TS(Si(OCH3)4 + O → Si(OCH2)(OCH3)3 + OH, gas-phase abstraction), triplet path by ωB97X-D3(BJ) => C-H distance (breaking bond) 1.23 Å, Mayer bond order of the breaking C–H bond 0.69, bond-forming O···H distance 1.32 Å, forming-bond O-H Mayer BO 0.38
4H-SiC, Hg incorporated on the Si sublattice, 4H polytype, charge -1, spin 1/2, on the hexagonal site of Si, about C1 symmetry, nucleus: C with 4 Si at 1.88 to 1.89 Å, 2.87 Å from the atom with the most spin by DD-PBE0 on HSE06 geometries => A_iso(¹³C) 11.8 MHz, axial component b of the carbon-13 hyperfine tensor (A∥ = a + 2b) 8.08 MHz, Voronoi spin population of the atom 0.070 electrons
Ga1 In1 O4 Zn1 in P2/m, monoclinic, H-vacancy pair (H_i–V_In), with its cations ordered, on the In site with 6 O neighbours at a mean 2.19 Å, net spin 1 μB at charge +1 and 0 μB at charge 0 by r2SCAN + one-dimensional multiphonon theory with HSE06 coupling (remark: one charge is never the lowest (negative U); the spin is unsure; such values missed their lab check badly, and real capture can be far faster) => electron capture cross section by direct multiphonon emission at 300 K for the defect in charge state +1 4.2e-14 cm²
WO(NH2)2F2 + NH3 → WO(NH2)3F + HF (gas-phase protonolysis) by CCSD(T)//ωB97X-D3(BJ) (remark: the same calculation in ωB97M-V missed its lab check on activation energies; the saddle lies below the separated products; its basis overbinds saddles with such heavy atoms, so the barrier is probably too low) => enthalpy barrier at 298 K with respect to the free reactants on the singlet potential energy surface 33.5 kJ mol⁻¹
nitrided SiO2 on 4H-SiC(11-20), Si atom (bonded to 1 N at 1.78 Å and 3 C at 1.86 to 1.91 Å; 4.7 Å from the defect's centre; 2.2 Å into the 4H-SiC from the interface) at interstitial H (charge -1; 6.8 Å into the 4H-SiC from the interface) in a stack by HSE06 ΔSCF (remark: atoms' shifts narrowly missed their lab check; one small model of the interface; the frozen core made Si's shifts 12% too large in test molecules) => XPS binding-energy shift of Si 2p from the same atom's defect-free value -0.41 eV
Ba1 F2 in Fm-3m, cubic, fluorite-type structure, in tension along [100], other stresses relaxed by DFT-r2SCAN (remark: past the first instability in r2SCAN) => volumetric strain at a tensile strain of 32.5% 17.1 %, volumetric strain at a tensile strain of 35% 19.6 %, volumetric strain at a tensile strain of 37.5% 22.4 %, volumetric strain at a tensile strain of 40% 25.7 %, volumetric strain at a tensile strain of 42.5% 29.2 %, volumetric strain at a tensile strain of 45% 32.8 %
pristine p(2×2)-reconstructed Si(100) with buckled dimers, C atom (in C6H18N3Ti; bonded to 3 H and N; C-N 1.48 Å) of the adsorbed product of the step Ti(NMe2)4 → Ti(NMe2)3* + NMe2*, coverage 0.85 per nm² by r2SCAN ΔSCF on r2SCAN+rVV10 geometries (remark: not checked against measurements; the product may have lower forms) => ΔBE(C 1s) referenced to C with 3 H neighbors and one N neighbor in gaseous Ti(NMe2)4, 8-atom average 0.46 eV, initial-state part of the C 1s shift (relative to C bonded to 3 H and N in gaseous Ti(NMe2)4, a mean over 8 such atoms) 2.30 eV, final-state (screening) part of the C 1s shift (relative to C bonded to 3 H and N in gaseous Ti(NMe2)4, a mean over 8 such atoms) -1.84 eV
a-InGaZnO (In:Ga:Zn = 3:2:1), O atom (neighbours Ga at 1.88 Å (which has 4 O), Ga at 1.95 Å (3 O), Zn at 2.01 Å (5 O), In at 2.32 Å (5 O); 2.52 Å from the defect) at an O vacancy (charge 0; the missing O was bonded to 2 In, 1 Ga and 1 Zn; nearest metals Zn at 1.5 Å, Ga at 1.7 Å, In at 2.2 Å, In at 2.7 Å and In at 3.2 Å) by LAK with a full core hole on r2SCAN geometries (remark: such values missed their lab check; a learned potential made the glass) => O K-edge NEXAFS onset shift referenced to the same atom without the defect -0.64 eV, O K-edge XANES centroid shift (same atom, with defect minus without) -0.26 eV
the gas-phase ligand exchange SiHBr3 + AlH3 → SiH2Br2 + AlH2Br by transition-state theory with Eckart tunneling on CCSD(T)//ωB97X-D3(BJ) (remark: not checked against measurements; overstated, as the saddle lies below the reactants; its basis overbinds saddles with such heavy atoms, so the barrier is probably too low) => log10 rate constant (cm3 molecule-1 s-1, 100 °C, high-P limit) -15.3, log10 rate constant (cm3 molecule-1 s-1, 200 °C, high-P limit) -14.9, log10 rate constant (cm3 molecule-1 s-1, 300 °C, high-P limit) -14.7, log10 rate constant (cm3 molecule-1 s-1, 400 °C, high-P limit) -14.5
α-cristobalite SiO2(101) with 4.9 single silanols per nm², C atom (in a molecule with no bond to the surface; bonded to 3 H and Si; one of 3 alike) of intact adsorbed SiMe3(OMe), coverage 0.61 per nm² by r2SCAN ΔSCF on r2SCAN+rVV10 geometries (remark: not checked against measurements) => core-level C 1s binding-energy shift relative to C bonded to 3 H and Si in gaseous SiMe3(OMe) -0.03 eV
La2Si2O7 in non-crystalline form, reaction La-O + H2 → La-H + H-O of one molecule with one La-O bond, at one 2.43 Å bond picked as typical, with the attacked La bonded to 8 O, and the leaving O to 1 Si and 2 La at angles of 108° and 157° to the bond by r2SCAN+rVV10 (remark: a learned potential made the glass; other bonds change too; rough, as the saddle's unstable mode wasn't resolved; the attacked bond doesn't fully break) => zero-point energy correction to the transition-state energy relative to the free gas and the empty glass 0.16 eV
F-for-O substitution in amorphous In-Ga oxide with 1 In to every 1 Ga, at an O site originally bonded to Ga at 1.88 Å, Ga at 1.90 Å, In at 2.18 Å by DD-PBE0 (remark: a learned potential made the glass; not checked against measurements; one site in one model; one of its charges may have a lower form; a lower form exists; may include the glass's own relaxation; it settled at another place or with other bonds) => (−/+) level's depth below the conduction band minimum -0.58 eV
B1 N1 in F-43m, cubic, B-on-N antisite, net spin 2 μB at charge 0 and 1 μB at charge -1 by HSE06 + one-dimensional multiphonon theory (remark: the spin is unsure; from an extrapolated curve; other routes probably dominate; such values missed their lab check badly, and real capture can be far faster) => direct multiphonon hole capture cross-section at 300 K, charge state -1 3.5e-18 cm², direct multiphonon hole capture cross-section at 150 K, charge state -1 6.5e-18 cm², direct multiphonon hole capture cross-section at 450 K, charge state -1 3.2e-18 cm², direct multiphonon hole capture coefficient at 300 K for the defect in charge state -1 4.1e-11 cm³/s, apparent activation energy Eσ for hole capture at charge -1, from the cross-section near 300 K -0.02 eV
bare β-Ga2O3(010), C atom (bonded to H and 2 C; one of 3 alike) of intact adsorbed pyridine, coverage 0.73 per nm² by HSE06 ΔSCF on r2SCAN+rVV10 geometries (remark: its lab check passed, but had no case like this; the surface is metastable, as it has a lower form) => C 1s BE (vs. E_vac of the adsorbate-free surface, one-point calibration to experiment) 291.63 eV
adsorbed SiH4 on the mixed Ru/Si-terminated (110) surface of CsCl-type RuSi with a precoverage of 14.4 Si atoms per nm², 0.97 nm² cell by optB88-vdW//rev-vdW-DF2 (remark: the same calculation in rev-vdW-DF2 missed its lab check on clean surfaces) => ΔE_ads (negative for stable adsorption) -0.27 eV
B on Si's site with added H near the interface of pseudomorphic Si0.75Ge0.25 on Si(001), 0.7 Å into the Si from interface 1 by TASK (remark: one site in one model; shallow levels aren't counted) => charge state stable throughout the band gap of Si0.75Ge0.25 0.00 e
a-InGaZnO (In:Ga:Zn = 1:4:1), O atom (bonded to 1 In and 2 Ga; 3.70 Å from the defect) at an O vacancy (charge 0; the missing O was bonded to 3 Ga; nearest metals Ga at 1.5 Å, Ga at 1.7 Å, Ga at 2.5 Å, Ga at 3.3 Å and Ga at 3.5 Å) by DFT-r2SCAN (remark: such values missed their lab check; a learned potential made the glass) => ¹⁷O C_Q 4.84 MHz, ηQ 0.62
m-phase HfO2(001) on an amorphous SiO2 layer, O atom (bonded to 1 Si at 1.60 Å and 1 Hf at 2.00 Å with an angle of 129°; 8.1 Å from the defect's centre; 0.9 Å into the amorphous SiO2 from the other interface) at interstitial H (charge -1; 4.7 Å into the amorphous SiO2 from the interface) in a stack by HSE06 ΔSCF (remark: atoms' shifts narrowly missed their lab check; one small model of the interface) => XPS binding-energy shift of O 1s from the same atom's defect-free value -0.26 eV
6-coordinate surface site on α-AlF3(01-12), ligand transfer F* + BBr3 → Br* + BFBr2, which hands Br to a top Al atom (originally bonded to 6 F), 1.92 nm² cell by transition-state theory on HSE06-D3(BJ)//r2SCAN+rVV10 (remark: r2SCAN+rVV10 missed its lab check on barriers; the products lie above the transition state) => log10 of the rate of passing over the activation barrier in s⁻¹ per available site, gas reactant at 1 Torr, 250 °C 4.3, log10 of the rate of passing over the activation barrier in s⁻¹ per available site, gas reactant at 1 Torr, 350 °C 3.7, log10 of the rate constant (s⁻¹) from the adsorbed state at 150 °C 5.8, log10 of the rate constant (s⁻¹) from the adsorbed state at 250 °C 7.2, log10 of the rate constant (s⁻¹) from the adsorbed state at 350 °C 8.2
aqueous-phase hydrolysis of the Si-O linkage by H3O⁺ in the Si(OSiH3)(OH)2-OSiH3 cluster representing SiO2, no further explicit waters, etchant at 1 mol/L, associative path by ωB97M-V/SMD//B3LYP-D4 (remark: this method missed its lab check; with so few waters the separated reactants lie too high, so the etchant seems too reactive) => ΔGRC relative to isolated reactants (T = 25 °C) 0.5 kJ mol⁻¹, relative Gibbs energy of TS1 (Si-O formation, 25 °C, separated reactants taken as zero) 74.5 kJ mol⁻¹, ΔG(INT) vs. separated reactants (adduct, 25 °C) 52.1 kJ mol⁻¹, G(TS2) − G(separated reactants) for the Si–O bond-breaking step at 25 °C 64.4 kJ mol⁻¹, Gibbs free energy of the product complex relative to the separated reactants at 25 °C 39.0 kJ mol⁻¹
the third intermediate in the aqueous cleavage of the Si-Sb bond of SiF3-SbH2 (a cluster model of antimony-doped silicon) by OH⁻, 3 further explicit waters, etchant at 1 mol/L, associative path; at this point: with the bond broken and a new group on the center by ωB97M-V/SMD//B3LYP-D4 => net atomic charge of the silicon centre from intrinsic atomic orbitals 2.06 e, leaving-antimony IAO charge -0.56 e, WBI of the newly formed Si–O bond 1.01
N-site-doped InN (P63mc, [Te]/([Te]+[N]) = 6.25%, N_Te = 2.0×10²¹ cm⁻³), periodic array of neutral dopants, at the undoped r2SCAN lattice, no spin-orbit coupling by HSE06 on r2SCAN geometries (remark: not checked against measurements) => mean energy of the Te p level in the valence band relative to the VBM -0.22 eV, bottom of the Te p level in the valence band (above the valence band edge) -0.30 eV, top of the Te p-like level in the VB relative to the VBM 0.00 eV, Te p level filling (valence band) 100 %, share on Te of the Te p level in the valence band 29 %
insertion reaction SnCl2 + SiHCl → Sn(SiHCl2)Cl in the gas phase by PBE0-D3(BJ)//ωB97X-D3(BJ) => ΔH of reaction at 298 K -168.6 kJ mol⁻¹
(-111)-oriented monoclinic HfO2 with a bare surface, band of the antisymmetric Mo-F stretch of F bonded to Mo (one mode per cell) at the reacting site after the step MoF6 → MoF5* + F*, 1.3 nm² cell by r2SCAN+rVV10 (remark: such values missed their lab check in r2SCAN+rVV10; other bonds also changed, which the equation doesn't show; the product may have lower forms) => wave number (harmonic) 633 cm^-1